First-principles data

Within HSE06 hybrid DFT, the (010) surface plane of CuNi3Sn2Sb (Cm, no. 8) (film 6.0 angstroms in thickness) is found to have a vacuum work function of 4.5 eV.
The (110) surface plane of RhAuGa3 (C2/m, no. 12) (film 13.1 angstroms in thickness) was studied in r2SCAN+D3(BJ), where its vacuum work function equals 4.6 eV.
The (100) surface plane of LaCoGeN (P4/nmm, no. 129) (film 7.6 angstroms in thickness) was studied in r2SCAN+rVV10, where its vacuum work function equals 3.1 eV.
The (110) surface of BaCaZn (P4/nmm) (10.9 Å film) was studied in r2SCAN meta-GGA, where its vacuum work function equals 2.5 eV.
Neutral antisite Se on the Sn sublattice in a sheet of MnSnSe4 (36 atoms per supercell) was studied in DFT (PBEsol), where its vacuum work function equals 5.5 eV.
The (110) surface plane of MnCo2Ga3 (P4/mmm, no. 123) (film 5.9 angstroms in thickness) was studied in DFT (PBEsol), where its vacuum work function equals 4.8 eV.
The (11-20) surface plane of In2CoNiSb2 (R3m, no. 160) (film 8.7 angstroms in thickness) was studied in r2SCAN meta-GGA, where its vacuum work function equals 4.5 eV.
A thin film exposing the (110) face of Ir2ZnAl (≈13 Å thick, Ir → Cu substitution at the outermost Ir sites) was studied in DFT (PBEsol), where its vacuum work function equals 4.8 eV.